Calculated properties

Task: estimate the DD-r2SCAN result for a Sr-on-Hf substitution (SrHf) in ordered Hf0.5Zr0.5O2 in Pc (an ordered alloy, in its lowest form at each charge) (remark: not checked against measurements).
Answer: transition level ε(2-/0) measured from the VBM 1.47 eV, pressure coefficient of the energy separation from the VBM up to the (0/-2) level 2 meV/GPa and pressure coefficient of EC − ε(0/-2) 12 meV/GPa

Q: What does dielectric-dependent range-separated hybrid r2SCAN give for Nb_Zr in free-standing monolayer 1T-ZrS2 (remark: such values missed their lab check)?
A: The transition level ε(0/1+) measured from the VBM is 1.58 eV, the transition level ε(0/1+) measured down from the CBM is 1.28 eV, the ε(+1/0) vs. vacuum is -5.93 eV, the transition level ε(1-/0) measured from the VBM is 2.13 eV, the transition level ε(1-/0) measured down from the CBM is 0.73 eV and the ε(0/-1) vs. vacuum is -5.38 eV.

Q: What does DFT (r2SCAN) give for Ru on Hf's site in monoclinic HfO2 in P21/c (net spin 1 μB at charge -1 and 0 μB at charge -2) (remark: this method missed its lab check)?
A: The transition level ε(2-/1-) measured from the VBM is 3.42 eV and the transition level ε(2-/1-) measured down from the CBM is 1.16 eV.

Task: estimate the DD-RSH-CAM result for Ti at an interstitial site (Ti_i) in c-boron phosphide (remark: a lower state may be missing; less sure for a partly filled d or f shell; this method missed its lab check).
Answer: transition level ε(1+/2+) measured from the VBM 0.38 eV, transition level ε(1+/2+) measured down from the CBM 1.57 eV, transition level ε(0/1+) measured from the VBM 1.35 eV, transition level ε(0/1+) measured down from the CBM 0.60 eV, transition level ε(1-/0) measured from the VBM 1.71 eV and transition level ε(1-/0) measured down from the CBM 0.24 eV

Q: What does hybrid DFT (HSE06) give for sulfur substituting for tin in a free-standing black-phosphorus-like puckered SnS monolayer (remark: the same atoms are lower as another defect; an unsure charge correction; such values missed their lab check)?
A: The transition level ε(2-/0) measured from the VBM is 1.10 eV, the transition level ε(2-/0) measured down from the CBM is 1.13 eV and the ε(0/-2) vs. vacuum is -4.11 eV.

Task: estimate the dielectric-dependent range-separated hybrid r2SCAN result for C on S's site in free-standing monolayer PdS2 (pentagonal) (remark: such values missed their lab check).
Answer: transition level ε(1-/0) measured from the VBM 2.62 eV, transition level ε(1-/0) measured down from the CBM 0.14 eV and ε(0/-1) vs. vacuum -3.91 eV

Task: estimate the DD-r2SCAN result for W on Ga's site in beta-Ga2O3 in C2/m (on the Ga site with 6 O neighbours at a mean 2.00 Å, net spin 1 μB at charge +2 and 2 μB at charge +1).
Answer: transition level ε(1+/2+) measured from the VBM 3.51 eV and transition level ε(1+/2+) measured down from the CBM 2.03 eV

Q: What does hybrid DFT (HSE06) give for Si_Sn in free-standing monolayer 1T-SnSe2 (remark: the defect holds the carrier little better than the perfect sheet does; one charge is never the lowest in HSE06 (negative U); such values missed their lab check)?
A: The transition level ε(0/1+) measured from the VBM is -0.12 eV, the transition level ε(0/1+) measured down from the CBM is 1.65 eV and the ε(+1/0) vs. vacuum is -6.70 eV.

Q: What does hybrid DFT (HSE06) give for selenium substituting for tin in a free-standing black-phosphorus-like puckered SnSe monolayer (remark: the same atoms are lower as another defect; an unsure charge correction; such values missed their lab check)?
A: The transition level ε(2-/0) measured from the VBM is 0.59 eV, the transition level ε(2-/0) measured down from the CBM is 1.01 eV and the ε(0/-2) vs. vacuum is -4.18 eV.

Task: estimate the hybrid DFT (HSE06) result for a Pd-on-Zr substitution (PdZr) in zirconium oxide (ZrO2) in Pca21 (remark: less sure for a partly filled d or f shell; a charge may not be stable; the host's gap may be too narrow).
Answer: transition level ε(0/1+) measured from the VBM 0.88 eV and transition level ε(0/1+) measured down from the CBM 4.65 eV

Q: What does r2SCAN+rVV10 with HSE06 band edges give for As at an interstitial site (As_i) in ordered GeSe0.75S0.25 in P-1 (an ordered alloy) (remark: a lower state may be missing; a charge may not be stable)?
A: The transition level ε(1+/3+) measured from the VBM is 0.15 eV and the transition level ε(1+/3+) measured down from the CBM is 1.31 eV.

Q: What does DD-RSH-CAM + a hydrogenic model with r2SCAN's band mass give for Li at an interstitial site (Li_i) in orthorhombic tantalum(V) nitride (remark: a lower state may be missing; this method missed its lab check)?
A: The transition level ε(0/1+) measured from the VBM is 2.30 eV and the transition level ε(0/1+) measured down from the CBM is 0.00 eV.

Task: estimate the DD-RSH-CAM result for a B-on-Al substitution (BAl) in wurtzite aluminum nitride in P63mc.
Answer: transition level ε(0/2+) measured from the VBM 0.54 eV and transition level ε(0/2+) measured down from the CBM 5.86 eV

Task: estimate the HISS result for Ti at an interstitial site (Ti_i) in 4H-silicon carbide in P63mc (net spin 3 μB at charge +1 and 2 μB at charge 0) (remark: the spin is unsure; this method missed its lab check).
Answer: transition level ε(0/1+) measured from the VBM 3.33 eV and transition level ε(0/1+) measured down from the CBM 0.35 eV

Task: estimate the r2SCAN+rVV10+SOC result for Nb on Mo's site beside an adatom of H in free-standing monolayer 2H-MoTe2 (remark: the same atoms are lower as another defect; such values missed their lab check).
Answer: transition level ε(1-/0) measured from the VBM 1.33 eV, transition level ε(1-/0) measured down from the CBM -0.30 eV and ε(0/-1) vs. vacuum -3.61 eV

Q: What does dielectric-dependent range-separated hybrid r2SCAN give for W_Zr in free-standing monolayer 1T-ZrSe2 (remark: such values missed their lab check)?
A: The transition level ε(1-/0) measured from the VBM is 0.97 eV, the transition level ε(1-/0) measured down from the CBM is 0.85 eV and the ε(0/-1) vs. vacuum is -5.52 eV.

Task: estimate the DD-RSH-CAM result for a Na-on-Si substitution (NaSi) in zinc-blende Ge0.5Si0.5 in F-43m (remark: not converged with the cell's size).
Answer: transition level ε(0/1+) measured from the VBM 0.32 eV, transition level ε(0/1+) measured down from the CBM 0.68 eV, transition level ε(2-/0) measured from the VBM 0.70 eV and transition level ε(2-/0) measured down from the CBM 0.31 eV

Task: estimate the hybrid DFT (HSE06) result for a Ce-on-Y substitution (CeY) in C-type yttrium(III) oxide (on the 8a site with 6 O neighbours at a mean 2.28 Å) (remark: less sure for a partly filled d or f shell; the carriers may be the host's own; a charge may not be stable; the host's gap may be too narrow; not checked against measurements).
Answer: transition level ε(1-/0) measured from the VBM 5.37 eV and transition level ε(1-/0) measured down from the CBM 0.28 eV

Q: What does DD-RSH-CAM give for a Ga-on-Ce substitution (GaCe) in ceria (cerium(IV) oxide) in Fm-3m (remark: r2SCAN misplaces the host's 4f levels; this method missed its lab check)?
A: The transition level ε(2+/3+) measured from the VBM is 1.25 eV, the transition level ε(2+/3+) measured down from the CBM is 3.89 eV, the transition level ε(1+/2+) measured from the VBM is 1.74 eV, the transition level ε(1+/2+) measured down from the CBM is 3.40 eV, the transition level ε(1-/1+) measured from the VBM is 1.99 eV and the transition level ε(1-/1+) measured down from the CBM is 3.14 eV.

Q: What does DD-r2SCAN give for a Sb-on-Si substitution (SbSi) in disilicon dinitride oxide (Si2N2O) in Cmc21 (in its lowest form at each charge) (remark: not checked against measurements)?
A: The transition level ε(1-/0) measured from the VBM is 4.31 eV, the pressure coefficient of the energy separation from the VBM up to the (0/-1) level is 29 meV/GPa and the pressure coefficient of EC − ε(0/-1) is 35 meV/GPa.

Q: What does DD-RSH-CAM give for a Cl-on-As substitution (ClAs) in zinc-blende gallium(III) arsenide in F-43m (remark: spin-orbit coupling matters here, and is left out)?
A: The transition level ε(0/2+) measured from the VBM is 1.10 eV and the transition level ε(0/2+) measured down from the CBM is 0.47 eV.

Q: What does hybrid DFT (HSE06) give for a F-on-O substitution next to a Mg-on-Al substitution (FO–MgAl) in alpha-aluminium oxide in R-3c (in its lowest form at each charge) (remark: the pair may not be bound; not checked against measurements)?
A: The transition level ε(2-/0) measured from the VBM is 7.99 eV, the pressure coefficient of the energy separation from the VBM up to the (0/-2) level is 21 meV/GPa and the pressure coefficient of EC − ε(0/-2) is 30 meV/GPa.

Task: estimate the r2SCAN+rVV10 result for Zr on W's site beside a vacancy of S in free-standing monolayer 2H-WS2 (remark: such values missed their lab check).
Answer: transition level ε(1-/0) measured from the VBM 0.71 eV, transition level ε(1-/0) measured down from the CBM 1.27 eV, ε(0/-1) vs. vacuum -5.25 eV, transition level ε(2-/1-) measured from the VBM 1.69 eV, transition level ε(2-/1-) measured down from the CBM 0.29 eV and ε(-1/-2) vs. vacuum -4.26 eV

Task: estimate the HSE06 on r2SCAN geometries result for lanthanum interstitial in hydrogenated SiCN glass, 39 at.% hydrogen (mean over cells' lowest sites) (remark: not checked against measurements; the glass is a bond-switching model).
Answer: transition level ε(1+/3+) measured from the VBM 1.02 eV and transition level ε(0/1+) measured from the VBM 3.26 eV